Simulation summary

[rev-vdW-DF2] clean Mo(110), band of the antisymmetric C-H stretch of CH2 bonded to C and three Mo (one mode per cell) at the reacting site before the step Et* → CH2=CH2* + H* (earlier: Et is adsorbed alone), 1.1 nm² supercell (remark: not checked against measurements): infrared intensity (per cell, field normal to the surface) = 0.0 km/mol
[DFT-r2SCAN] added rhodium atom in amorphous SiO2 of low density, charge state +2, ground-state site in each structural model, averaged over models (remark: the glass is a bond-switching model): Bader charge of Rh = 1.14 e, net spin moment = 1 μB
[DFT-r2SCAN] a-In-Ga-O (cation ratio In:Ga = 2:1), In atom (bonded to 6 O; 2.68 Å from the defect) at interstitial H (charge -1; as a hydroxyl; nearest metals In at 2.5 Å, In at 2.7 Å, In at 2.7 Å, In at 2.7 Å and In at 2.8 Å) (remark: not checked against measurements; a learned potential made the glass; metals trap two of the electrons, and in HSE06 such forms are almost never as stable as charge +1; includes a lasting rearrangement of the glass; without the cell's charged background, about 0.2 eV higher per unit of positive charge; with the core hole its sign may differ): initial-state In 1s binding-energy shift (relative to its element's mean in the defect-free film) = 0.32 eV, initial-state In 1s binding-energy shift (relative to the same atom without the defect) = 0.25 eV
[HSE06 on r²SCAN geometries] additional Au atom in organosilicate glass (SiCOH) with a 25% fraction of CH2 bridging groups, charge state 0, ground-state site in each structural model, averaged over models (remark: not checked against measurements; the glass is a bond-switching model): solution energy (against a free Au atom) = 0.05 eV
[DFT-r2SCAN] cubic aluminium arsenide [F-43m, no. 216], substitutional Mn on the Al site at the As-core undissociated 60° dislocation, Burgers vector 1/2⟨110⟩, line along ⟨110⟩, glide plane (111), core structure: glide set, with a 5/7 ring and a single period, one defect per 16.1 Å of line (remark: not checked against measurements; includes the potential of a charged line, which depends on the cell): transition level above the bulk valence band (+2/+1, at the core) = 0.57 eV, transition level above the bulk valence band (+1/0, at the core) = 0.83 eV, transition level above the bulk valence band (0/-1, at the core) = 0.86 eV
[DFT-r2SCAN] diamond cubic Si [Fd-3m], Ge on Si's site next to interstitial Fe, net spin 3 μB at charge +1 and 2 μB at charge 0 (remark: the pair isn't bound at some charges; this method missed its lab check): transition level above valence band (+1/0) = 0.17 eV, transition level below conduction band (+1/0) = 0.60 eV
[DFT-r2SCAN] cubic gallium(III) arsenide [F-43m, no. 216], Zn interstitial at the Ga-core Lomer dislocation, Burgers vector 1/2⟨110⟩, line along ⟨110⟩, glide plane (001), core structure: 5/7 ring, one defect per 16.0 Å of line (remark: this method missed its lab check in Si; may be much too strong, as the cell's other dislocations add to the shear; includes the potential of a charged line, which depends on the cell; the crystal between the cell's cores is strongly sheared): binding energy to the dislocation (positive if they attract, charge +1) = 1.58 eV
[TASK] oxygen interstitial close to the amorphous HfO2/amorphous InGaZnO4 interface, depth 1.6 Å in a-InGaZnO4 from interface 1, coordination: 1 In + 1 O + 1 Zn (q = 0), 1 Hf + 1 In + 1 Zn (q = -2) (remark: one site in one model; shallow levels aren't counted; includes a wider rearrangement of the stack): stable charge with the Fermi level at the VBM of amorphous InGaZnO4 = 0.00 e, stable charge with the Fermi level at the CBM of amorphous InGaZnO4 = -2 e
[DFT-r2SCAN] zinc-blende Si0.5Ge0.5, O interstitial paired with a Sb-for-Si substitution (O_i–Sb_Si), an ordered alloy, charge -1, Cs symmetry, atom: the defect's O, with 2 Si as neighbours: bond angle Si-O-Si = 121 degrees
[HSE06 on r²SCAN geometries] Zn2SnO4 (P4122) with Mo on 6.25% of the Zn sites (1.5×10²¹ cm⁻³), periodic array of neutral dopants, site beside 6 O, at the undoped r2SCAN lattice, no spin-orbit coupling (remark: not checked against measurements): shift on doping of the lowest level into which the valence band edge splits (majority spin) = -0.457 eV, spectral weight of the lowest level into which the valence band edge splits (majority spin) = 10 %, shift on doping of the second-lowest level into which the valence band edge splits (majority spin) = -0.094 eV, spectral weight of the second-lowest level into which the valence band edge splits (majority spin) = 43 %, shift on doping of the third-lowest level into which the valence band edge splits (majority spin) = 0.009 eV, spectral weight of the third-lowest level into which the valence band edge splits (majority spin) = 25 %
[PBE0-D3(BJ)/SMD//B3LYP-D4] rupture of the silicon–oxygen bond of the low-k organosilicate model compound Si(CH3)(OH)2-OSiH3 by HF in an aqueous medium, 4 added explicit waters, c(etchant) = 1 mol/L, along the associative path (remark: this method missed its lab check; the change with temperature is unreliable): log10 of the Eyring rate per bond in s⁻¹ (80 °C, 1 mol/L of etchant) = 1.1
[r²SCAN on HSE06 geometries] h-BN [P63/mmc], B on N's site next to B on N's site, at the measured lattice, charge -1, spin 1/2, about Cs symmetry, nucleus: B with 2 N at 1.43 to 1.44 Å and 1 B at 1.60 Å, 1.6 Å from the atom with the most spin, mean of 2 alike: quadrupole coupling eQVzz/h of ¹¹B = 4.23 MHz, net spin on the atom (in its Voronoi cell) = 0.068 electrons
[r²SCAN molecular dynamics] surface obtained by adding 0.8 O atoms per nm² to bare Al(100), recoil ejection of O from the surface, outermost O atom with 3 O-Al bonds to the surface, 9.129 eV recoil along the outward surface normal, 1.27 nm² cell, 0 K, single trajectory: magnetic moment within the O's atomic spheres (at 61.21 fs) = 1.30 μB
[HSE06 + transition-state theory with r²SCAN prefactors] interstitial H in amorphous In-Ga-Zn-O with an In:Ga:Zn atomic ratio of 1:2:1, 171-atom cell, configuration 1 (remark: a learned potential made the glass; the activation energy is too high, to judge by measurements): log10 of the defect's diffusivity in cm²/s (charge +1, at 100 °C) = -18.6, log10 of the defect's diffusivity in cm²/s (charge +1, at 200 °C) = -14.9
[DFT-r2SCAN] interstitial boron at the (103)/[010] symmetric tilt boundary in MoSi2 (C11b structure), 0.99 nm² per solute atom (remark: not checked against measurements): free-surface segregation energy from an interstitial site in bulk MoSi2 (negative if bound) (solute at its most stable site on either fracture surface) = -2.20 eV
[r²SCAN molecular dynamics] fluorinated (-111) surface of monoclinic HfO2 with 18.3 fluorine atoms per square nanometer, recoil ejection of HfF from the surface, simulated at 0 K in a 1.31 nm² cell, one trajectory: HfF (3 Hf-O and 4 Hf-F bonds to the surface, Hf 1.78 Å below the highest atom) kicked as a whole along the outward normal with 13.84 eV, the departing fragment being the kicked atoms plus any ligands held on them, less any that have broken away: force pulling the departing fragment back (at 15.17 fs) = 4.06 eV/Å, force pulling the departing fragment back (at 31.23 fs) = 4.11 eV/Å, force pulling the departing fragment back (at 47.73 fs) = 4.20 eV/Å, force pulling the departing fragment back (at 64.85 fs) = 4.59 eV/Å, force pulling the departing fragment back (at 85.85 fs) = 2.37 eV/Å, force pulling the departing fragment back (at 112.85 fs) = 1.55 eV/Å
[DFT-HSE06] a Ga vacancy near the interface of Si3N4 on the polar faces of Al0.25Ga0.75N, 0.7 Å into the Al0.25Ga0.75N from interface 1, the metal face, (0001), of Al0.25Ga0.75N against Si3N4, at a site bonded to 4 N (remark: one site in one model; shallow levels aren't counted; includes a wider rearrangement of the stack): stable charge with the Fermi level at the VBM of Al0.25Ga0.75N = 4 e, stable charge with the Fermi level at the CBM of Al0.25Ga0.75N = -3 e
[DFT-HSE06] Mo-site Ag in free-standing 2H-MoSe2 single layer (remark: not checked against measurements): formation energy when neutral (from fcc Ag and bcc Mo) = 5.99 eV
[DFT-r2SCAN] cubic diamond (carbon), lattice vacancy paired with a substitutional S impurity (V_C–S_C), most stable configuration of each charge state: relaxation volume (charge 0) = 1.4 Å³, slope of the formation energy with tensile biaxial strain in the (001) plane (charge 0) = -69 meV/%, slope of the formation energy with tensile strain under uniaxial stress along [110] (charge 0, minimum over orientations) = -196 meV/%, slope of the formation energy with tensile strain under uniaxial stress along [110] (charge 0, maximum over orientations) = 128 meV/%
[DFT-r2SCAN] amorphous In-Zn oxide (In:Zn = 1:3), Zn atom (with a share of the trapped electrons; neighbours O at 1.98, 2.06 and 2.15 Å; nearest metal Zn at 2.44 Å; 1.75 Å from the defect) at an O vacancy with one H 3.7 Å away (charge -1; as H on metal; the missing O was bonded to 4 Zn; the metals nearest to the vacant site are Zn at 1.3 Å, Zn at 1.7 Å, Zn at 1.7 Å, Zn at 2.8 Å and In at 3.3 Å) (remark: a learned potential made the glass; it may ionize in a larger cell; metals trap two of the electrons, and in HSE06 such forms are almost never as stable as charge +1; includes a lasting rearrangement of the glass): gain of s electrons in the atom's sphere (relative to the same atom without the defect) = 0.09
[DFT-PBEsol] O diffusion along the Σ5 (001) twist grain boundary in bcc W (remark: the same calculation in r2SCAN missed its lab check): activation energy including any defect formation (along [310]) = 1.01 eV, activation energy including any defect formation (along [-130]) = 1.01 eV, activation energy in the easiest direction minus the bulk's = 0.81 eV, activation energy in the easiest direction minus the bulk's, plus the segregation energy = -2.30 eV
[DFT-HSE06] cubic ordered Ga0.75Al0.25P [P-43m, no. 215], Na-for-Ga substitution (Na_Ga), chemically ordered alloy: transition level above valence band (0/-1) = 0.45 eV, transition level below conduction band (0/-1) = 1.84 eV, transition level above valence band (-1/-2) = 0.78 eV, transition level below conduction band (-1/-2) = 1.51 eV
[PBEsol + non-self-consistent spin-orbit coupling on rescaled r²SCAN geometries] cubic Os-Al compound OsAl [Pm-3m, no. 221], freestanding 4.03 nm (110) film, 19 atomic layers thick, [1-10] transport direction, T = 300 K (remark: not checked against measurements): ballistic conductance per width = 43.5 G₀/nm, ballistic conductance per cross-sectional area = 0.838 ×10¹⁵ S/m², ratio to the bulk's ballistic conductance per area = 0.670, ratio to the bulk's conductivity (at the same constant relaxation time) = 0.544
[DFT-HSE06] luzonite Ga0.75Al0.25As [P-43m, no. 215], Mn-for-Al substitution (Mn_Al), chemically ordered alloy: distance from the Mn atom to its nearest neighbour, As (charge 0) = 2.49 Å, displacement of the Mn atom from the lattice site (charge 0) = 0.01 Å, distance from the Mn atom to its nearest neighbour, As (charge -1) = 2.51 Å, displacement of the Mn atom from the lattice site (charge -1) = 0.00 Å
[DFT-r2SCAN] a-In-Ga-O (cation ratio In:Ga = 3:1), O atom (bonded to 1 In and 3 Ga; 3.23 Å from the defect) at interstitial H (charge +1; as a hydroxyl; nearest metals In at 2.6 Å, Ga at 2.6 Å, Ga at 2.7 Å, In at 2.9 Å and In at 2.9 Å) (remark: not checked against measurements; a learned potential made the glass; without the cell's charged background, about 0.2 eV higher per unit of positive charge; with the core hole its sign may differ): initial-state O 1s binding-energy shift (relative to its element's mean in the defect-free film) = 0.43 eV, initial-state O 1s binding-energy shift (relative to the same atom without the defect) = 0.47 eV
[PBEsol on r²SCAN geometries] reconstructed β-Si3N4(0001) surface, free of adsorbates, one impact of a neutral 25 eV O atom, incident along the normal, aimed at a point 0.1 Å from the highest Si atom, on a line that passes 0.10 Å from Si 0.6 Å below the top and 1.66 Å from N at the top, slab at 0 K, at the moment of the greatest force on the projectile (remark: not checked against measurements; one trajectory, not a mean): potential energy (relative to the slab at rest and the projectile far away) = 16.48 eV
[DFT-r2SCAN] a-Ga-Zn-O (cation ratio Ga:Zn = 2:1), O atom (bonded to 2 Ga and 1 Zn; to 3 Ga without the defect; 1.82 Å from the defect) at an O vacancy (charge +2; the missing O was bonded to 2 Ga and 1 Zn; nearest metals Zn at 1.8 Å, Ga at 2.1 Å, Ga at 2.6 Å, Zn at 3.0 Å and Ga at 3.3 Å) (remark: not checked against measurements; a learned potential made the glass; without the cell's charged background, about 0.2 eV higher per unit of positive charge; with the core hole its sign may differ): initial-state O 1s binding-energy shift (relative to its element's mean in the defect-free film) = 0.01 eV, initial-state O 1s binding-energy shift (relative to the same atom without the defect) = 0.34 eV
[rev-vdW-DF2] bare rutile SnO2(110), ordered monolayer of the phosphonic acid C6H7O3P (R-PO(OH)2 → RPO3H* + H*, R = phenyl, H* on a surface anion), 4.66 molecules per nm², 2 per cell (remark: this kind of calculation missed its lab check; sensitive to the slab's thickness; such changes were mostly too negative; not every molecule is bonded to the surface; protons moved, so the layer isn't quite the equation's product): change in work function on coating (the step in the vacuum level, with no band bending) = -2.41 eV
[DFT-PBEsol] cubic elemental silver [Fm-3m, no. 225], scandium replacing silver at the pure edge (1/2)⟨110⟩ dislocation, dislocation with b = 1/2⟨110⟩ lying along ⟨112⟩ in the (111) slip plane, defect–image distance 9.9 Å along the line (remark: the same calculation in r2SCAN missed its lab check): binding energy to the dislocation (positive if they attract) = 0.11 eV
[HSE06-D3(BJ)//r²SCAN+rVV10] mono-H-terminated Ge(111), one H per top-layer Ge, etch step (*Ge)SiCl3 + Cl(g) → *Ge• + SiCl4(g) (Cl• breaking the last Si-Ge back bond, from the Si side), surface unit cell of 1.25 nm² (remark: not checked against measurements; its electronic state is in doubt): desorption energy of the gaseous product = 0.43 eV
[DFT-r2SCAN] monoclinic ZrO2 [P21/c], Pt on Zr's site, net spin 1 μB at charge -1 and 0 μB at charge -2, in a metastable form at charge -1 (remark: one charge is never the lowest (negative U); the host also self-traps holes; such energies were too low in their lab check): vertical emission energy if radiative (hole capture at charge -2) = 0.75 eV, vertical photoionization energy (hole release from charge -1) = 2.62 eV
[ωB97X-D3(BJ)] product complex of the gas-phase silylation Ir(EtCp)(CO)2 + SiH4 → Ir(SiH3)(CO)2 + EtCpH, singlet; EtCpH: 1-ethylcyclopentadiene: Ir-C distance (bond that the reaction breaks) = 2.17 Å, Ir-C Mayer bond order (bond that the reaction breaks) = 2.06, H-Si distance (bond that the reaction breaks) = 2.97 Å, H-Si Mayer bond order (bond that the reaction breaks) = 0.00, Ir-Si distance (bond that the reaction forms) = 2.40 Å, Ir-Si Mayer bond order (bond that the reaction forms) = 0.80